formula, symmetry, case, functional, remark, result
NiSrGe2, Cmmm, "(100) slab, 4.1 Å film", DFT-PBEsol, "doubtful: the cells may differ in a second way, such as a distortion that only some of them made, so their differences needn't come from the stated change", E_vac − E_F 3.32 eV
Ni5SiSe2, I4/mmm, "atomically thin sheet, 3 layers", r2SCAN+D3(BJ), -, cleaving energy 0.67 J/m^2
ordered CoGa0.25Al0.75, Pmmm, -, AM05, -, electronic density of states near the Fermi level (within about 0.4 eV) 0.530 states/eV per atom
ZrS2IBr, P-1, -, PET-OMAD-S+D3(BJ) (machine-learned potential), -, Hill-averaged shear modulus G_H 15.36 GPa; VRH Young's modulus 38.36 GPa; Poisson's ratio (Hill) 0.249
Au4InSnSb2, Fmmm, -, DFT-PBEsol, -, electronic density of states near the Fermi level (within about 0.4 eV) 0.431 states/eV per atom
Pt5Co3, Cmmm, "v_Co^0 defect (next to 2 Co and 10 Pt), 32-atom cell", DFT-r2SCAN, -, average outward displacement of the defect's nearest neighbors -0.013 angstrom; maximum change in position of a host atom 0.030 angstrom
ordered Sn0.125Ge0.25Si0.625, P-42m, -, GFN1-xTB (tight binding), -, bulk elastic modulus 79 GPa
BiAcNa2Se4, P2/m, "Hf_Ac defect, 1 in 4", DFT-PBEsol, -, substitution energy 1.99 eV